{"formula": "Cu", "sg": "Fm-3m", "case": "Mg-P pair (Mg on Cu's site and P on Cu's site), 108-site supercell, 3.58 Å apart, on lattice sites 3.57 Å apart, sharing 4 host neighbours", "xc": "r²SCAN", "change in the relaxation volume on pairing [Å³]": 0.6, "largest displacement of a host atom [Å]": 0.07, "Bader charge of Mg [e]": 1.53, "shortest Mg-Cu distance [Å]": 2.57, "displacement of Mg off the lattice site [Å]": 0.03, "Bader charge of P [e]": -0.57}